First-principles data

| Formula | Case | Theory | Remark | Initial-state Ga 1s binding-energy shift (relative to its element's mean in the defect-free film) [eV] | Initial-state Ga 1s binding-energy shift (relative to the same atom without the defect) [eV] |
|---|---|---|---|---|---|
| InGaZnO4 in a low-density amorphous state at 5.24 g/cm³ | Ga atom (bonded to 4 O; 2.47 Å from the defect) at interstitial H (charge +1; as a hydroxyl; nearest metals Ga at 2.5 Å, Ga at 2.6 Å, Zn at 2.6 Å, In at 2.7 Å and Ga at 2.9 Å) | r²SCAN | not checked against measurements; a learned potential made the glass; without the cell's charged background, about 0.2 eV higher per unit of positive charge; with the core hole its sign may differ | 0.28 | 0.19 |